CH3CCH2(ads) on (Ni,Si)-terminated NiSi(111) (Si precoverage = 13.0 atoms/nm²), 1.16 nm² of surface per periodic cell / r2SCAN+rVV10//rev-vdW-DF2 (remark: the same calculation in rev-vdW-DF2 missed its lab check on clean surfaces) / E_f (vs. CH4(g), H2(g)) 1.78 eV / ΔE_ads relative to the clean surface (positive = weaker adsorption) 0.33 eV
Rh(111) with adsorbed CHCHCHCHCHCHO / r2SCAN+rVV10//rev-vdW-DF2 (remark: the same calculation in rev-vdW-DF2 missed its lab check; the slab's lower magnetic state isn't used) / E_f [CH4(g)/H2O(g)/H2(g) reference] 5.51 eV
missing O atom near the interface of amorphous Al2O3 with amorphous SiO2, 0.5 Å into the amorphous Al2O3 from interface 2, site bonded to 3 Al, EF at the VBM of amorphous Al2O3, vs. O2 molecules / r2SCAN meta-GGA (remark: one site in one model; includes a wider rearrangement of the stack; not converged with the cell's size; a lower structure may be missing; not checked against measurements) / formation energy of the +2 charge state 0.74 eV
CHCHCCH(ads) on IrSi(011) (b < a < c setting) with outermost Si layer / RPBE//rev-vdW-DF2 (remark: the same calculation in rev-vdW-DF2 missed its lab check) / E_f (vs. CH4(g), H2(g)) 5.80 eV